In2Sc5N7 (space group C2/m, monoclinic) by DFT (PBE) → enthalpy of formation -1.46 eV/atom
Nb2Br5Cl3 (space group Cm, monoclinic) by DFT (PBE) (remark: doubtful: it includes the strain energy of another functional's geometry) → enthalpy of formation -1.14 eV/atom
pyrite-type palladium disulfide (space group Pa-3, cubic) by PET-OMat-S (machine-learned potential) → enthalpy of formation -0.23 eV/atom [experimental value: PdS2 (Pbca): formation enthalpy -19.4 kcal/mol (298 K)]
Zr2GeSi3N8 (space group C2/m) by DFT (PBE) → enthalpy of formation -0.63 eV/atom
Pb4Te3S (space group Pm-3m, cubic) by DFT (PBEsol) → enthalpy of formation -0.36 eV/atom
NaLiTaNbO6 (space group R3, rhombohedral) by DFT (PBEsol) → enthalpy of formation -2.66 eV/atom
calcium boride (space group Pm-3m, cubic) by DFT-LDA (remark: doubtful: it includes the strain energy of another functional's geometry) → enthalpy of formation -0.39 eV/atom [experimental value: formation enthalpy -28.6 kcal/mol (298 K)]
Ba2CaReS6 (space group I4/m, tetragonal) by DFT (PBEsol) → enthalpy of formation -1.27 eV/atom
ThAg2 (space group P6/mmm, hexagonal) by r2SCAN meta-GGA → enthalpy of formation -0.16 eV/atom
TaMoSe4 (space group Cm), sheet, 1 layer by PET-OMat-S (machine-learned potential) (remark: doubtful: it includes the strain energy of another functional's geometry) → enthalpy of formation -0.74 eV/atom
LaIrSi3 (space group I4mm, tetragonal) by rVV10 (remark: doubtful: it includes the strain energy of another functional's geometry) → enthalpy of formation -0.71 eV/atom
anatase hafnium dioxide by MACE-MPA-0 (machine-learned potential) → enthalpy of formation -3.73 eV/atom [experimental value: HfO2 (monoclinic, P21/c): formation enthalpy -1144.7 kJ/mol (298 K)]
W2CrMoO12 (space group P4, tetragonal) by r2SCAN meta-GGA (remark: doubtful: it includes the strain energy of another functional's geometry) → enthalpy of formation -1.98 eV/atom
TiPt2Te2Se4, free-standing 2D crystal by DFT (PBEsol) → enthalpy of formation -0.52 eV/atom
Nb3CN2 (space group P-6m2, hexagonal) by DFT (PBE) → enthalpy of formation -0.88 eV/atom
vanadyl molybdate (space group P4/n, tetragonal), free-standing 2D crystal, 1 layer by rVV10 → enthalpy of formation -2.18 eV/atom